Simulation summary

Task: estimate the r²SCAN ΔSCF on r²SCAN+rVV10 geometries result for a C atom (in C2H5O; bonded to 3 H and C) of reacted EtOH (split into C2H5O (on C) and H (on C)) on clean diamond(100)-(2×1) surface with symmetric dimers (0.99 nm⁻² coverage) (remark: other products may be lower).
Answer: C 1s core-level binding energy (CLBE, from the surface's pre-adsorption vacuum level, aligned to one measured peak) 290.38 eV, C 1s binding energy shift relative to the substrate peak -0.57 eV, initial-state C 1s chemical shift referenced to the substrate signal -2.13 eV and C 1s core-level shift from the substrate line (final-state part only) 1.56 eV

Q: What does HSE06-D3(BJ)//r²SCAN+rVV10 give for the reaction O-Ti(C5Me5)(OMe)2* + H2O → O-Ti(C5Me5)(OH)(OMe)* + MeOH (co-reactant's ligand exchange; following O-H* + Ti(C5Me5)(OMe)3 → O-Ti(C5Me5)(OMe)2* + MeOH; the grafted Ti is bonded to one O of the surface) on OH-terminated α-cristobalite SiO₂(101) with 4.9 OH nm⁻² as single silanols (1.63 nm² supercell)?
A: The computed band gap of the thin slab before the reaction step (surface states included) is 4.41 eV, the E_HOMO − E_vac of the slab before the reaction step is -5.93 eV, the energy of the slab's lowest unoccupied state relative to the vacuum level before reaction is -1.52 eV, the computed band gap Eg of the thin slab with surface states at the transition-state geometry is 4.02 eV, the computed energy gap of the reacted thin slab including surface states once any gaseous product has left is 4.16 eV and the top of the slab's occupied states referenced to vacuum after the step once any gaseous product has left is -6.09 eV.

Task: estimate the rev-vdW-DF2 result for the band of the Ta-Cl stretch of Cl bonded to Mo and Ta (mixed with the symmetric Mo-Cl stretch of Cl bonded to three Mo; one mode per cell) at the reacting site after the step TaCl5 → TaCl4* + Cl* on bare molybdenum (110) substrate (cell area 1.1 nm²) (remark: such values missed their lab check in r2SCAN+rVV10; the product may have lower forms).
Answer: harmonic vibrational wavenumber ν̃ 295 cm⁻¹

Task: estimate the r²SCAN+rVV10 result for (Sr, Zr) co-substituted perovskite CaTiO₃ (4 Sr on Ca sites and 4 Zr on Ti sites per 8 formula units) (single quasirandom supercell with P1 symmetry at zero stress, pseudocubic axes a, b, c from shortest to longest) (remark: not checked against measurements).
Answer: cell length a 3.939 Å, unit-cell dimension b 3.964 Å, c-axis lattice constant 4.004 Å and volume per f.u. 62.53 Å³

Task: estimate the r2SCAN result for substitutional Ti on the Si sublattice at the Σ5 (310)/[001] STGB in fluorite CoSi₂ (solute swapped for a Si atom 0.2 Å from the plane of the boundary, one per 0.89 nm² of boundary area) (remark: not checked against measurements).
Answer: solute binding energy relative to a substitutional site in bulk CoSi₂, negative if bound -0.80 eV

Task: estimate the HSE06 result for Zn substituting for Ga complexed with Al substituting for Ga (Zn_Ga–Al_Ga) in β-Ga₂O₃ (charge +1, spin 1, on the Ga site with 4 O at a mean 1.84 Å and the Ga site with 6 O at a mean 2.00 Å, about C1 symmetry, nucleus: O with 3 Ga at 1.87 to 2.03 Å, 3.91 Å from the atom with the most spin).
Answer: l = 1 component of the spin population in the atom's PAW sphere 0.219 electrons

Task: estimate the r²SCAN+rVV10//rev-vdW-DF2 result for the reaction 4 Al(CH3CH(CH2)CH3)3(g) + 9/2 [Cu(Me-amd)]2(g) → Cu9Al4(s) + 9 HMe-amd(g) + 12 CH3C(CH2)CH3(g) + 3/2 H2(g) (HMe-amd: N,N'-dimethylacetamidine, Me-amd: N,N'-dimethylacetamidinate) (remark: this method missed its lab check, putting depositions too far uphill).
Answer: ΔE_rxn (electronic) -1.54 eV, reaction free energy at 200 °C with each gas at 1 bar -13.69 eV, reaction free energy at 300 °C with each gas at 1 bar -16.04 eV and reaction free energy at 400 °C with each gas at 1 bar -18.37 eV

Q: What does HSE06 give for Li on Zn's site in MgZnSe2 in P-4m2 (an ordered alloy, with the pure elements as reservoirs) (remark: a lower state may be missing; not checked against measurements)?
A: The formation energy for EF in the middle of the band gap is -0.13 eV, the thermodynamically stable charge state at EF = E_VBM + Eg/2 is -1 e and the formation energy at the VBM for charge state -1 is 1.34 eV.

Task: estimate the r2SCAN result for t-phase HfO₂ (P42/nmc) with 6.25% Lu (cation-site basis) and 1.56% compensating O vacancies (O-site basis) (film constrained in plane to the (001) net of the polar phase, biaxially strained by -2%, own lowest-energy orientation, alloy modeled by one Hf₃₀Lu₂O₆₃ SQS) (remark: the same calculation in r2SCAN+rVV10 missed its lab check).
Answer: mean strain-clamped static permittivity, electronic plus ionic 45.2, static κ normal to the film at fixed strain, in-plane fourfold axis 61.2, lowest principal static κ at fixed strain 19.2, second-largest principal static permittivity at constant strain 47.0 and largest principal static relative permittivity ε^S 69.5

Q: What does r²SCAN+rVV10 give for polar o-Hf₀.₅Zr₀.₅O₂ co-doped on the cation sublattice with Sr (3.12%) and W (3.12%) (no applied stress, one quasirandom Hf₁₅Zr₁₅SrWO₆₄ supercell, single-domain homogeneous reversal by way of the T phase (P4_2/nmc))?
A: The mean anion displacement between the two polarization states, relative to the cations is 0.568 Å and the effective anion charge averaged over the switching path is -1.96 e.

Q: What does transition-state theory on HSE06-D3(BJ)//r²SCAN+rVV10 give for the reaction O-H* + Sb(OEt)3 → O-Sb(OEt)2* + EtOH (first ligand exchange) on monoclinic HfO₂(1̄11) with hydroxyl coverages of 2.3 OH/nm² (terminal) and 2.3 OH/nm² (bridging) (1.31 nm² surface cell) (remark: r2SCAN+rVV10 missed its lab check on barriers; crowded by its periodic images; other bonds change too; the products lie above the transition state; the saddle may be that of another motion)?
A: The log10(k/s⁻¹) from the adsorbed state at 100 °C is 5.9, the log10(k/s⁻¹) from the adsorbed state at 200 °C is 7.5, the log10(k/s⁻¹) from the adsorbed state at 300 °C is 8.6 and the log10(k/s⁻¹) from the adsorbed state at 400 °C is 9.4.

Task: estimate the PBE0-D3(BJ)//ωB97X-D3(BJ) result for the reactant complex of the gas-phase protolysis Cu(iPr-amd) + (CH3)2NNH2 → Cu(CH3N(CH3)NH) + HiPr-amd (singlet; HiPr-amd: N,N'-diisopropylacetamidine, iPr-amd: N,N'-diisopropylacetamidinate) (remark: not checked against measurements).
Answer: enthalpy at 298 K with respect to the infinitely separated reactants -131.2 kJ/mol